According to PBEsol ΔSCF on r2SCAN+rVV10 geometries, an O atom (in a molecule with no bond to the surface; bonded to C; accepting 2 H bonds from O) of intact adsorbed 2,2,6,6-tetramethyl-3,5-heptanedione (enol) on α-cristobalite SiO2(101) with 4.9 single silanols per nm² (coverage 0.61 per nm²) (remark: its lab check passed, but had no case like this) has an O 1s binding energy (referenced to the vacuum level of the adsorbate-free surface, calibrated to one measured line) of 537.84 eV and an oxygen 1s core-electron binding energy shift (ΔCEBE) from the same level in the substrate of -0.10 eV.
At the HSE06 ΔSCF on r2SCAN+rVV10 geometries level, a surface O atom (bonded to Hf, and to Hf of the adsorbate; level with the adsorbate-free surface's top heavy atom) beside the adsorbed product of the step O-H* + HfCl4 → O-HfCl3* + HCl on amorphous HfO2 with 6.7 OH per nm² (coverage 0.84 per nm²) (remark: its lab check passed, but had no case like this; one small patch, and a learned potential made the glass; the product may have lower forms) shows an O 1s binding energy (referenced to the vacuum level of the adsorbate-free surface, calibrated to one measured line) of 534.68 eV and an oxygen 1s core-electron binding energy shift (ΔCEBE) from the same level in the substrate of 0.33 eV.